* C49 TiSi2 (Cmcm): DFT-PBEsol (remark: not checked against measurements) electron-phonon coupling constant λ 0.189, transport electron-phonon coupling constant λtr along a 0.182, λtr along the b axis 0.189, transport EPC constant λtr (c axis) 0.184, logarithmic mean phonon energy, ω_log 32.1 meV
* BuOH adsorbed on TiN(111), with a full layer of O in the places of the next N, non-dissociative adsorption, θ = 1.08 nm⁻²: vdW-DF2 (remark: not checked against measurements; an idealized termination; a bond of the surface opens) adsorption energy E_ads (negative = exothermic) -1.24 eV